DFT results

Crystal; Space group; Case; Functional; Result
zinc-blende AlAs; F-43m; I on As's site; r²SCAN; "iodine Bader net charge at a total defect charge of +2 -0.85 e; iodine Bader net charge at a total defect charge of +1 -0.83 e; iodine Bader net charge at a total defect charge of 0 -0.84 e"
zinc-blende Ge0.5Si0.5; -; Ge-site I; r²SCAN; "iodine Bader net charge at a total defect charge of +2 -0.31 e; iodine Bader net charge at a total defect charge of 0 -0.35 e"